crystal & case & theory & remark & result \\
\hline
amorphous Zn2SiO4 & reaction Zn-O + NH3 → Zn-NH2 + H-O of one molecule with one Zn-O bond, at one 2.01 Å bond picked for a low transition state and for a low product, with the attacked Zn bonded to 4 O, and the leaving O to 1 Si and 2 Zn at angles of 94° and 143° to the bond, with the molecule beside it, before it reacts & r²SCAN+rVV10 & a learned potential made the glass; other bonds change too & Bader charge of the attacked Zn 1.38 e; Bader charge of the leaving O -1.49 e; Bader charge of the molecule's N -1.28 e; Bader charge of the transferred H 0.50 e \\
ZnSnO$_{3}$ (amorphous) & reaction Zn-O + H2 → Zn-H + H-O of one molecule with one Zn-O bond, at one 2 Å bond picked for a low transition state, with the attacked Zn bonded to 4 O, and the leaving O to 1 Zn and 2 Sn at angles of 102° and 117° to the bond, at the transition state & r²SCAN+rVV10 & a learned potential made the glass; other bonds change too; reducing the cations instead may be far more favourable & Bader charge of the attacked Zn 1.24 e; Bader charge of the leaving O -1.28 e; Bader charge of the molecule's attacking H -0.27 e; Bader charge of the transferred H 0.34 e \\